We ran SOGGA on Mg2Cu2HfSiO8 (C2/m) (remark: doubtful: it includes the strain energy of another functional's geometry) and found that its E_mix (ref. MgCuHfO4 and MgCuSiO4, both Imma) is 36.00 meV atom⁻¹.